Calculated properties

With DFT-r2SCAN, we obtain for the Sn_Hf-N_O associate in m-hafnium oxide a metastable transition level ε(4+/3+) measured from the VBM of 0.35 eV, a metastable transition level ε(3+/2+) measured from the VBM of 0.32 eV, a metastable transition level ε(1+/0) measured from the VBM of 0.83 eV, a metastable transition level ε(0/1−) measured from the VBM of 0.98 eV and a metastable transition level ε(1−/2−) measured from the VBM of 4.45 eV.